{"formula": "half-Heusler GePtTi", "case": "lutetium substitutional on platinum, doped with 25% lutetium", "xc": "r²SCAN", "remark": "doubtful: the cell's symmetry or starting geometry may have kept it from a lower structure", "computed widest gap near the Fermi level [eV]": 0.355, "computed gap between filled and empty levels [eV]": 0.000}
{"formula": "magnesium zinc nitride (Mg2ZnN2)", "sg": "I4/mmm, tetragonal", "case": "(110) surface, 13.3-Å-thick slab", "xc": "HSE03", "computed smallest direct gap [eV]": 1.635}
{"formula": "GdSi", "sg": "Pnma", "case": "(010) surface, 5.8 Å film", "xc": "PBEsol+SOC", "density of states within about 0.2 eV of the Fermi level [states/eV per atom]": 1.337, "largest spin moment on one atom [μB]": 6.887, "largest orbital moment on one atom, in size [μB]": 0.136}
{"formula": "Ti5Pd intermetallic", "sg": "P4/mmm, tetragonal", "case": "(110) surface, 4.1-Å-thick slab", "xc": "PET-OMat-S (machine-learned potential)", "surface energy [J/m2]": 1.4}
{"formula": "barium lanthanum oxide (Ba3LaO4)", "sg": "I4/mmm, tetragonal", "xc": "PBEsol", "remark": "without LO-TO splitting", "highest zone-center phonon frequency [cm-1]": 326}
{"formula": "Ta4Mo3", "sg": "R-3m", "case": "neutral Ta-on-Mo antisite (next to 1 Mo and 7 Ta), 28-atom cell, Mo-rich", "xc": "PBEsol", "formation energy [eV]": 0.8}
{"formula": "MnFe4PtNi4 intermetallic", "sg": "P4mm, tetragonal", "case": "(110) surface, 3.6-Å-thick slab", "xc": "PBEsol", "mean distance to the nearest neighbour [Å]": 2.414, "distance between the film's outermost nuclei [Å]": 2.177, "shortest distance between two atoms [Å]": 2.381}
{"formula": "IrCoPtAl intermetallic", "sg": "P4mm, tetragonal", "xc": "PBEsol", "longitudinal speed of sound in a polycrystal [km/s]": 5.104, "transverse speed of sound in a polycrystal [km/s]": 2.687, "elastic Debye temperature [K]": 377.3}
{"formula": "Sr6ZnBi2", "sg": "P31m", "case": "neutral Sr vacancy (11-fold site), 27-atom cell", "xc": "MVS", "remark": "doubtful: the average over energy may be far from the value at the Fermi level itself, and can even change the other way", "density of states within about 0.4 eV of the Fermi level [states/eV per atom]": 0.241}
{"formula": "IrCu3", "sg": "R-3m", "case": "(11-20) surface, 3.9 Å film", "xc": "HSE06", "remark": "doubtful: it includes the strain energy of another functional's geometry", "surface energy [J/m2]": 2.0}
{"formula": "uranium molybdenum carbide (UMoC2)", "sg": "Pnma, orthorhombic", "case": "tungsten substitutional on molybdenum, doped with 12.5% tungsten", "xc": "HSE06", "density of states within about 0.4 eV of the Fermi level [states/eV per atom]": 0.497}
{"formula": "Cd4Hg2S5Se", "sg": "P3m1, trigonal", "case": "bismuth substitutional on mercury (next to 1 S and 3 Se), sublattice concentration 1/6", "xc": "r²SCAN", "lattice constant a [Å]": 4.207, "lattice constant c [Å]": 20.99, "mean distance from the doped site to its 4 nearest neighbours [Å]": 2.806, "change in volume per atom [%]": 2.105}
{"formula": "gallium aluminum arsenide (GaAl3As4)", "sg": "R3m, rhombohedral", "case": "neutral arsenic vacancy (site 6 of 8), pure-element reservoirs, 48-atom supercell", "xc": "r²SCAN", "formation energy [eV]": 4.5}
{"formula": "Ti3CuAl2 intermetallic", "sg": "P2/m, monoclinic", "xc": "MACE-MPA-0 (machine-learned potential)", "shear modulus (Hill average) [GPa]": 55.91, "Young's modulus (Hill average) [GPa]": 144.7, "Poisson's ratio (Hill average)": 0.294, "longitudinal speed of sound in a polycrystal [km/s]": 6.424, "transverse speed of sound in a polycrystal [km/s]": 3.470, "elastic Debye temperature [K]": 461.9}
{"formula": "magnesium palladium platinum boride (Mg2Pd2Pt4B)", "sg": "I4/mmm, tetragonal", "xc": "HSE06", "remark": "doubtful: it includes the strain energy of another functional's geometry", "energy of mixing from Mg2Pt6B and Mg2Pd6B in the Fm-3m structure [meV/atom]": -14.95}
{"formula": "calcium platinum germanide (CaPtGe)", "sg": "P21/c, monoclinic", "case": "(001) surface, 3.5-Å-thick slab", "xc": "r²SCAN", "surface energy [J/m2]": 1.2}